- Na(100) [Im-3m]/MgO(100) [Fm-3m] interface, coincidence cell 2: r2SCAN+rVV10 with HSE06 band edges (remark: this method failed a lab check: a barrier's change between two metals on one substrate) n-type Schottky barrier height 2.34 eV, p-type Schottky barrier height 4.36 eV
- Cr(110) [Im-3m]/ZnTe(110) [F-43m] interface: r2SCAN+rVV10 with HSE06 band edges (remark: this method failed a lab check: a barrier's change between two metals on one substrate) n-type Schottky barrier height 0.765 eV, p-type Schottky barrier height 1.27 eV
- Sb(0001) [R-3m]/Cu2CdSnTe4(101) [I-42m] interface: r2SCAN+rVV10 with HSE06 band edges (remark: this method failed a lab check: a barrier's change between two metals on one substrate) n-type Schottky barrier height 0.387 eV, p-type Schottky barrier height 0.125 eV
- Ir(001)/ZrO2-ended BaZrO3(001) interface: r2SCAN+rVV10 with HSE06 band edges n-type Schottky barrier height 2.22 eV
- NbN(10-12) [P-6m2]/MgO(100) [Fm-3m] interface, coincidence cell 2: r2SCAN+rVV10 with HSE06 band edges (remark: this method failed a lab check: a barrier's change between two metals on one substrate) n-type Schottky barrier height 2.43 eV, p-type Schottky barrier height 4.27 eV
- amorphous Al0.9Si0.1O0.94N0.4 on 4H-SiC: r2SCAN with hybrid band edges (remark: a learned potential made the glass; this method failed a lab check: barrier for electrons) conduction band offset (insulator relative to the semiconductor) 0.923 eV
- a-Ga0.6Zr0.4O1.24N0.31/4H-SiC gate stack: r2SCAN with hybrid band edges (remark: a learned potential made the glass; this method failed a lab check: barrier for electrons) conduction band offset (insulator relative to the semiconductor) -0.302 eV
- LaBi(100) [Fm-3m]/CaO(100) [Fm-3m] interface: r2SCAN+rVV10 with HSE06 band edges (remark: this method failed a lab check: a barrier's change between two metals on one substrate) n-type Schottky barrier height 1.90 eV, p-type Schottky barrier height 3.41 eV